Task: estimate the collision theory for hard spheres 5 Å across result for the gas-phase conversion of Ta(CH3O)5 to Ta(CH3O)4(HCOO) via protonolysis by HCOOH with release of CH3OH (remark: not checked against measurements; no saddle was found, and the real rate may be far lower).
Answer: common logarithm of an upper bound on the second-order rate coefficient in cm³ molecule⁻¹ s⁻¹ at 100 °C in the infinite-pressure limit -9.5, common logarithm of an upper bound on the second-order rate coefficient in cm³ molecule⁻¹ s⁻¹ at 200 °C in the infinite-pressure limit -9.4, common logarithm of an upper bound on the second-order rate coefficient in cm³ molecule⁻¹ s⁻¹ at 300 °C in the infinite-pressure limit -9.4 and common logarithm of an upper bound on the second-order rate coefficient in cm³ molecule⁻¹ s⁻¹ at 400 °C in the infinite-pressure limit -9.3

Task: estimate the rev-vdW-DF2 result for Ni/Si-terminated NiSi(010) with one Ni atom 5.0 Å below the surface replaced by Pd (b < a < c setting) (remark: this method missed its lab check on pure metals).
Answer: incorporation energy of Pd in place of Ni with respect to crystalline Pd and ferromagnetic crystalline Ni 0.22 eV